DFT results

Within r2SCAN+U, CeHo3K4O8 in R-3m, rhombohedral is found to have a local magnetic moment on Ce excluding the Ho 4f moments of 0.92 μ_B.